First-principles data

## [Cu(H2O)6]²⁺ + C5HF6O2⁻ = [Cu(C5HF6O2)(H2O)4]⁺ + 2 H2O (aqueous), ligand, in any protonation state: hexafluoroacetylacetonate
PBE0-D3(BJ)/SMD//B3LYP-D4 with no outer waters results
remark: the same calculation in ωB97M-V/SMD missed its lab check; the method's mean absolute error on like measurements is 10.0 log units
log10 K_assoc at T = 25 °C: 9.1

## the aqueous equilibrium [Hg(C3H3O4)(OH)(H2O)2] + C3H2O4²⁻ ⇌ [Hg(C3H2O4)2(H2O)]²⁻ + 2 H2O, ligand, in any protonation state: malonate
r2SCAN-D4/SMD//B3LYP-D4 with no outer waters results
remark: the same calculation in ωB97M-V/SMD missed its lab check; the method's mean absolute error on like measurements is 10.1 log units
log10 K_assoc at T = 25 °C: 8.4

## complex formation step Sr(H2O)9²⁺ + Br⁻ ⇄ SrBr(H2O)7⁺ + 2 H2O in aqueous medium
r2SCAN-D4/SMD//B3LYP-D4 with 12 explicit outer waters results
remark: the same calculation in ωB97M-V/SMD missed its lab check; the method's mean absolute error on like measurements is 2.9 log units
log10 K_assoc at T = 25 °C: -1.3

## the aqueous equilibrium [Ce(H3SiO4)(H2O)7]²⁺ + H3SiO4⁻ ⇌ [Ce(H3SiO4)2(H2O)6]⁺ + H2O, ligand, in any protonation state: silicate
r2SCAN-D4/SMD//B3LYP-D4 with 12 explicit outer waters results
remark: the same calculation in ωB97M-V/SMD missed its lab check; the method's mean absolute error on like measurements is 2.9 log units; Ce's f orbital was held fixed, which can move it by several kJ/mol
log10 K_assoc at T = 25 °C: 3.3

## the aqueous equilibrium [Ag(S2O3)(H2O)]⁻ + S2O3²⁻ ⇌ [Ag(S2O3)2]³⁻ + H2O, ligand, in any protonation state: thiosulfate
r2SCAN-D4/SMD//B3LYP-D4 with 12 explicit outer waters results
remark: the same calculation in ωB97M-V/SMD missed its lab check; the method's mean absolute error on like measurements is 2.9 log units
log10 K_assoc at T = 25 °C: 10.3

## aqueous complexation of the [Cd(C2H3O2)(H2O)6]⁺ cation by the C2H3O2⁻ anion to produce [Cd(C2H3O2)2(H2O)3] + 3 H2O, ligand, in any protonation state: acetate
PBE0-D3(BJ)/SMD//B3LYP-D4 with no outer waters results
remark: the same calculation in ωB97M-V/SMD missed its lab check; the method's mean absolute error on like measurements is 10.0 log units
log10 K_assoc at T = 25 °C: 9.9

## aqueous complexation of the [Cu(H2O)4]⁺ cation by the C9H6NO⁻ anion to produce [Cu(C9H6NO)(H2O)] + 3 H2O, ligand, in any protonation state: 8-hydroxyquinolinate
ωB97M-V/C-PCM//B3LYP-D4 with no outer waters results
remark: the same calculation in ωB97M-V/SMD missed its lab check
log10 K_assoc at T = 25 °C: 15.8

## the aqueous equilibrium [Ce(H2O)9]⁴⁺ + NO3⁻ ⇌ [Ce(NO3)(H2O)8]³⁺ + H2O, ligand, in any protonation state: nitrate
LC-ωPBE-D3(BJ)/SMD//B3LYP-D4 with no outer waters results
remark: the same calculation in ωB97M-V/SMD missed its lab check; the method's mean absolute error on like measurements is 10.4 log units
log10 K_assoc at T = 25 °C: 2.0